Hf3C2N (P-3m1); r²SCAN; cell volume per atom: 12 Å3/atom
orthorhombic Li₃SnGe₂ (Cmcm), compare: mixture; LDA; LDA-calculated energy gap: 0.00 eV
Al2BiAs (I-42d), (110) surface; r2SCAN+rVV10; E_surf: 0.7 J m⁻²
Hg3As4O8 (P21/c); r2SCAN+rVV10 with the gap of HSE06, with independent particles; film k at 193 nm: 1.09; refractive index n of the film at 193 nm: 2.14
triclinic AgMnF₆ (P1̄); Boltzmann equation in r2SCAN+U (remark: without scattering by spins); ratio of the largest to the smallest principal lattice thermal conductivity at 300 K in r2SCAN with a Hubbard U correction: 1.8; smallest principal value of the r2SCAN+U lattice thermal conductivity tensor at 300 K: 1.99 W/m-K; orientation-averaged phonon thermal conductivity at T = 300 K from r²SCAN+U Boltzmann transport calculations: 2.96 W/m-K
Ru4Te7Se (R3), (10-11) surface; r²SCAN; E_surf: 0.9 J m⁻²
tetragonal iron palladium (P4/nmm); r²SCAN; calculated bandgap: 0.0 eV
orthorhombic K₂B₂S₅ (Pbcn); HSE06; calculated bandgap: 3.7 eV
trigonal LuCu₂ScS₄ (011̄3) (P3m1); r²SCAN; E_surf: 0.6 J m⁻²
orthorhombic YNiBeB (P2₁2₁2₁); r²SCAN; mass density: 5.53 g/cm3; energy above the lowest-energy combination of other phases: 147 meV atom⁻¹; cohesive energy per atom: 5.02 eV per atom; DOS at E_F: 0.12 per eV per atom
monoclinic Ni₂Cu₃ (C2/m), element: Ni; r²SCAN; average Ni 2p3/2 screening shift: -0.48 eV
cubic pyrochlore cadmium niobate; HSE06; high-frequency dielectric constant: 5.24; lowest optical phonon frequency ω_opt(Γ): -122 cm-1; highest zone-centre phonon wavenumber with the longitudinal-optical (LO) correction: 906 cm-1